Simulation summary

[PET-OMAD-S (machine-learned potential)] In3GaAl2Sb6 (P3m1): formation energy from the elements = -0.08 eV/atom
[SevenNet-l3i5+D3(BJ) (machine-learned potential)] trigonal In2Zn3O6 (P3m1): formation energy from the elements = -1.47 eV/atom
[DFT-PBEsol] rhombohedral Si2GeSn (R3m): formation energy from the elements = 0.11 eV/atom
[DFT-r2SCAN] cubic PdSe (Fm-3m): formation energy from the elements = -0.26 eV/atom
[AM05] orthorhombic Y3GeN3O2 (Fmm2) (remark: doubtful: it includes the strain energy of another functional's geometry): formation energy from the elements = -1.86 eV/atom
[DFT-PBEsol] Pb3GeSe4, sheet (remark: doubtful: it includes the strain energy of another functional's geometry): formation energy from the elements = -0.13 eV/atom
[PET-OMat-S (machine-learned potential)] monoclinic Al2CuRh (C2/m): formation energy from the elements = -0.46 eV/atom
[DFT-PBEsol] SiSnGe2O8 (P2/m): formation energy from the elements = -1.97 eV/atom
[DFT-PBEsol] orthorhombic VAsF (Cmmm) (remark: not the ground state): formation energy from the elements = -1.13 eV/atom
[DFT-r2SCAN] orthorhombic CeRbOSe (Pmm2): formation energy from the elements = -2.15 eV/atom
[DFT-PBEsol] orthorhombic Ga2Cr3V3 (Pmm2) (remark: doubtful: it includes the strain energy of another functional's geometry): formation energy from the elements = -0.13 eV/atom
[WC] hexagonal Fe3LaSi2 (P6/mmm) (remark: not the ground state; doubtful: it includes the strain energy of another functional's geometry): formation energy from the elements = -0.45 eV/atom
[DFT (LDA)] tetragonal Fe2SiO4 (I-42m) (remark: not the ground state): formation energy from the elements = -1.82 eV/atom [experiment: Fe2SiO4 (fayalite, Pnma): formation enthalpy = -1477 kJ/mol (298 K)]
[PET-OMat-S (machine-learned potential)] monoclinic SnSi2Ge3 (Cc): formation energy from the elements = 0.05 eV/atom
[DFT-PBE] trigonal V10BC9 (P3m1): formation energy from the elements = 0.05 eV/atom
[DFT-PBEsol] orthorhombic Sc5YN6 (Pmmm): formation energy from the elements = -2.03 eV/atom